DFT results

At the LDA level, the (101) surface of Rb2TeBr6 (I4/m) (18.6 Å film) shows a calculated smallest direct gap of 2.227 eV. According to r2SCAN, the (110) facet of MnTiVW (F-43m) (10.6 Å thick film) has a mean distance to the nearest neighbour of 2.528 Å, a distance between the film's outermost nuclei of 8.644 Å and a shortest distance between two atoms of 2.450 Å. At the BEEF-vdW level, CClGd2 (R-3m) shows a net magnetic moment of 3.55 μB per atom. According to HSEsol, Pb_Al (8-fold site) in Al3Rh2Ru (P4/mmm) (1 out of 12) has a density of states within about 0.4 eV of the Fermi level of 0.153 states/eV per atom.